Simulation summary

* trisilylamine adsorbed on hydroxylated wurtzite ZnO(0001), with 5.6 bridging OH per nm², molecular adsorbate, areal density 0.92 nm⁻²: r2SCAN+rVV10 (remark: the slab has an unscreened polarization field; at best metastable, as a reacted form is lower in r2SCAN+rVV10; a bond of the surface opens) shortest N_ads–Zn_surf bond distance 2.14 Å, shortest Si_ads–O_surf bond distance 1.75 Å, shortest H_ads–Zn_surf bond distance 1.74 Å, largest change in silicon-hydrogen bond length on adsorption 0.226 Å, largest change in silicon-nitrogen bond length on adsorption 0.072 Å
* Zr in place of one Si atom 4.2 Å below the Si-terminated MnP-type RhSi(011) surface, axes b < a < c: BEEF-vdW on rescaled rev-vdW-DF2 geometries (remark: the same calculation in rev-vdW-DF2 missed its lab check on pure metals; a whole plane shifted sideways, so it may depend on the slab's size) formation energy of substitutional Zr on the Si site (referenced to the elemental solids) 1.40 eV
* amorphous mixed oxide of indium, gallium and zinc in the atomic proportions 1:4:1, O atom (neighbours Ga at 1.93 Å (which has 3 O), Ga at 1.93 Å (4 O), Zn at 1.96 Å (4 O), In at 2.53 Å (6 O); 2.78 Å from the defect) at an O vacancy holding one H (charge +1; as H on metal; the missing O was bonded to 1 In, 2 Ga and 1 Zn; nearest metals Ga at 1.8 Å, In at 2.3 Å, Ga at 2.8 Å, Zn at 2.9 Å and Zn at 3.2 Å): HSE06 on r2SCAN geometries (remark: such values missed their lab check; a learned potential made the glass; the sign means little, as η is near 1) electric quadrupole coupling constant C_Q of the O-17 nucleus 2.86 MHz, electric field gradient asymmetry parameter 0.99
* Al(N(CH3)2)I2 adsorbed on Al/Cu-terminated η2-CuAl(001) (axes b < c < a): rev-vdW-DF2 (remark: this method missed its lab check on binding energies) adsorption Gibbs free energy ΔG_ads(T, p) at T = 200 °C and p = 10 Pa, harmonic approximation -1.30 eV, adsorption Gibbs free energy ΔG_ads(T, p) at T = 300 °C and p = 10 Pa, harmonic approximation -1.00 eV, adsorption Gibbs free energy ΔG_ads(T, p) at T = 400 °C and p = 10 Pa, harmonic approximation -0.70 eV
* the reaction CH3N(CH)CH2* → CH3NCH2* + CH* on Al-terminated NiAl(100): harmonic transition-state theory on optB88-vdW//rev-vdW-DF2 (remark: the same calculation in rev-vdW-DF2 missed its lab check on barriers) decadic logarithm of the forward rate coefficient in s⁻¹ at 200 °C 3.5, decadic logarithm of the forward rate coefficient in s⁻¹ at 300 °C 5.4, decadic logarithm of the forward rate coefficient in s⁻¹ at 400 °C 6.7, log10 of the reverse rate constant in s⁻¹ at 300 °C, per site at unit coverages -1.3
* amorphous mixed oxide of indium, gallium and zinc in the atomic proportions 3:2:1, O atom (neighbours Ga at 1.81 Å (which has 4 O), Zn at 1.92 Å (4 O), In at 2.07 Å (5 O)), melt-quench model no. 2, without defects, 1 eV smearing, energy calibration from the experimental ZnO peak position: r2SCAN with a full core hole (remark: not checked against measurements; a learned potential made the glass) cross section at the 1st of 3 maxima in the O K-edge NEXAFS spectrum 0.87 Mb, O K-edge XAS intensity at the top of peak 2 of 3 (as a cross section) 1.10 Mb, peak absorption cross section σ_peak at the oxygen K edge (3rd peak out of 3) 0.44 Mb
* CH2C(CH)N adsorbed on Al/Cu-terminated θ-CuAl2 (101) slab: optB88-vdW//rev-vdW-DF2 (remark: the same calculation in rev-vdW-DF2 missed its lab check) ΔE_f (vs. CH4(g), NH3(g), H2(g)) 3.01 eV
* Sn-O hydrolysis step in acidic wet etching of SnO2 (modeled by the Sn(OH)3-OSn(OH)3 cluster) with aqueous H3O⁺, hydrolysis in 1 M etchant with 6 extra explicit solvent waters: LC-ωPBE-D3(BJ)/SMD//B3LYP-D4 (remark: this method missed its lab check; the metal has fewer neighbors than in many solids, so may react far more easily than its film; the metal may hold too few waters; ωB97M-V's barriers on metals are below measured ones; forms with a further bridge, which can be much lower, were left out) Δ‡G at 25 °C (greatest increase from the reactants or any preceding local minimum) 60.6 kJ/mol, decadic logarithm of the Eyring–Polanyi rate per bond in s⁻¹ at 25 °C with etchant at 1 mol dm⁻³ 2.2
* amorphous In-Ga oxide (In:Ga = 1:1), O atom (bonded to 4 In; 3.91 Å from the defect) at interstitial H (charge -1; as H on metal; nearest metals In at 1.7 Å, Ga at 2.7 Å, In at 2.8 Å, Ga at 2.8 Å and Ga at 3.4 Å): r2SCAN (remark: such values missed their lab check; a learned potential made the glass; usually not the lowest form at this charge) electric quadrupole coupling constant C_Q of the O-17 nucleus -2.64 MHz, electric field gradient asymmetry parameter 0.18
* *SiIOCH3 decomposition to *CH3O + *SiI over the Si-terminated (021) facet of ZrSi2 (lattice constants c < a < b): harmonic transition-state theory on r2SCAN+rVV10//rev-vdW-DF2 (remark: the same calculation in rev-vdW-DF2 missed its lab check on barriers) decadic logarithm of the forward rate coefficient in s⁻¹ at 200 °C 4.1, decadic logarithm of the forward rate coefficient in s⁻¹ at 300 °C 5.5, decadic logarithm of the forward rate coefficient in s⁻¹ at 400 °C 6.4, log10 of the reverse rate constant in s⁻¹ at 300 °C, per site at unit coverages -1.2
* the aqueous cleavage of the Si-Si bond of SiH(OH)2-SiH3 (a cluster model of silicon) by NH2O⁻, 3 further explicit waters, etchant at 1 mol/L, associative path: r2SCAN-D4/SMD//B3LYP-D4 (remark: this method missed its lab check) G(reactant complex) − G(separated reactants) at 25 °C -31.9 kJ/mol, free energy of the Si–O bond-forming transition state TS1 relative to the isolated reactants at 25 °C 1.8 kJ/mol, ΔG for forming the first intermediate, an adduct, from the separate reactants at 25 °C -6.4 kJ/mol, ΔG‡ of TS2 (Si–Si scission, 25 °C) measured from the separated reactants 9.9 kJ/mol, ΔG(separated reactants → Int2) at 25 °C, with the bond cleaved and a new substituent on the central atom -17.6 kJ/mol, free energy of the third activated complex (H transfer) relative to the sum of the individual reactant free energies at 25 °C -24.3 kJ/mol
* Si(110) covered with hydrogen except at the reacting site, band of the bend of SiH bonded to three Si (8 modes per cell) at the reacting site after the step GaCl3(g) → GaCl2* + Cl* (at two bonded surface atoms (bare Si and bare Si)), 1.3 nm² supercell: r2SCAN+rVV10 (remark: the product may have lower forms) harmonic vibrational frequency of the band's lowest mode 604 cm⁻¹, upper end of the band's harmonic frequency range 652 cm⁻¹
* 4H-SiC(0001), with one OH on each top Si atom, ordered monolayer of the silanetriol C11H27NO3Si (O-H* + R-Si(OH)3 → O-Si(OH)2R* + H2O, R = 11-aminoundecyl), 4.07 molecules per nm², 1 per cell: r2SCAN+rVV10 on rev-vdW-DF2 geometries (remark: not checked against measurements; on the hexagonally stacked one of this polytype's two terraces; the silanes aren't cross-linked) energy of reaction per attached molecule starting from the unfunctionalised substrate and the gas (negative if downhill) -1.42 eV
* I in place of one Si atom 0.7 Å below the Si/Ti-terminated TiSi(210) surface, axes b < c < a, I relaxes off the site: rev-vdW-DF2 vertical position of I above the clean surface's outermost atoms 1.10 Å, deviation of the iodine atom from the regular lattice position 1.81 Å, nearest-neighbor I–Ti distance 2.78 Å, nearest-neighbor I–Si distance 3.07 Å, Bader effective charge of I -0.55 e, maximum host-atom displacement Δr_max 0.19 Å
* β-Si3N4(0001) with 6.0 NH2 and 6.0 NH per nm², band of the symmetric N-H stretch of weakly hydrogen-bonded NH2 bonded to Si (one mode per cell) at the reacting site after the step N-H* + Hf(NEtMe)4 → N-Hf(NEtMe)3* + HNEtMe, 1.5 nm² cell: r2SCAN+rVV10 (remark: not checked against measurements; the product may have lower forms) IR intensity per cell from the dynamic dipole normal to the surface 7.6 km/mol
* AlP:Te (F-43m, N_Te = 7.6×10²⁰ cm⁻³, 3.12% of P sites), periodic dopants in charge state q = 0, undoped lattice parameters from r2SCAN, w/o SOC: r2SCAN (remark: the same calculation in HSE06 missed its lab check) theoretical doping-induced change in the separation of the host-like conduction and valence band edges -0.018 eV
* scandium monosilicide (space group Cmcm, no. 63), C-vacancy pair (C_i–Va_Sc): PBEsol (remark: not checked against measurements; only metastable, as the same atoms are lower as a pair) formation energy relative to the most stable C site in the extreme Sc-rich limit, where a native defect has zero formation energy 6.22 eV, formation energy relative to the most stable C site in the extreme Si-rich limit, where a native defect has zero formation energy 1.43 eV, ΔE_f relative to the most stable C site (midpoint chemical potentials) 3.14 eV
* SiO2 on (111)-oriented Si, Si atom (bonded to 4 Si at 2.33 to 2.37 Å; 3.3 Å from the defect's centre; 7.0 Å into the Si from the interface) at interstitial H (charge +1; 9.0 Å into the Si from the interface) in a stack: PBEsol ΔSCF on HSE06 geometries (remark: atoms' shifts narrowly missed their lab check; one small model of the interface; the frozen core made Si's shifts 12% too large in test molecules) binding-energy shift of the Si 2p photoemission line from its mean position in the defect-free Si interior 0.42 eV, ΔE_init(Si 2p) relative to the mean binding energy inside the defect-free Si 0.42 eV, contribution of final-state effects to ΔE_B(Si 2p), measured from the mean E_B inside the Si without the defect 0.00 eV
* borosilicate glass with four B to 15 Si (modelled as Si30B8O72), one triplet O2 molecule, at one cell's bottleneck, in a ring of 8 Si, 2 B and 10 O atoms, centred 1.85 Å from the nearest atom of the undisturbed glass, closest contact O to O 2.44 Å: r2SCAN on r2SCAN+rVV10 geometries (remark: not checked against measurements; the glass is a bond-switching model; the search can miss sites where the gas takes an electron or reacts) permeation energy barrier ΔE_perm (top of the easiest pathway through the glass, with the free gas as zero) 1.02 eV, diffusion barrier (highest point on the lowest-barrier path through the glass, relative to the lowest-energy site) 1.13 eV
* surface reaction SiHCl3(ads) → SiCl3(ads) + H(ads) on NiSi(111) (Ni/Si termination, Ni precoverage 7.8 nm⁻²), 1.16 nm² surface supercell: r2SCAN+rVV10//rev-vdW-DF2 (remark: the same calculation in rev-vdW-DF2 missed its lab check on clean surfaces' barriers; no saddle, as the path falls straight to the products) peak energy of the proposed reaction pathway with respect to the gaseous reactant -1.83 eV
* reaction chd* → cyclo[CH2CHCHCHCHCH]* + H* on Ru(0001) precovered with 1.3 hfac per nm², 1.59 nm² cell, chd: 1,3-cyclohexadiene, hfac: hexafluoroacetylacetonate: RPBE//rev-vdW-DF2 (remark: any barrier to entering the layer is left out) apparent activation barrier, referenced to the gas-phase reactant -0.70 eV
* Au_Ta in a-Ta50N32O18, averaged over sites: r2SCAN (remark: not checked against measurements; a learned potential made the glass; only 1 site gave a value; sites were chosen for an easy hop of the host's atom) dopant–vacancy pair binding energy, adjacent Ta vacancy, positive if attractive -0.63 eV
* magnesium monoxide (space group Fm-3m, no. 225), B-Ti pair (B_Mg–Ti_Mg), charge +1, spin 1, about C1 symmetry, nucleus: B with 3 O at 1.39 to 1.40 Å and 3 Mg at 2.40 to 2.46 Å, part of the defect, 3.13 Å from the atom with the most spin: HSE06 ¹¹B quadrupolar coupling constant C_Q 3.50 MHz, asymmetry parameter η 0.04, spin-up minus spin-down electron count in the atom's Voronoi cell 0.012 electrons, local s-channel spin population (PAW-sphere projection) 0.003 electrons, integrated p spin density inside the atomic PAW sphere 0.007 electrons
* intermetallic Ni2Al3 (space group P-3m1, no. 164), S interstitial migration, resting state S_Ni plus kicked-out Ni, rate-limiting saddle of three-dimensional migration, CN = 5 Al, off-lattice host Ni: r2SCAN d_min(S-Al) 2.22 Å, distance from S to the nearest ideal Ni lattice site (vacant) 0.82 Å